[r2SCAN] La4CAs [C2/c]: volume = 29 Å³ per atom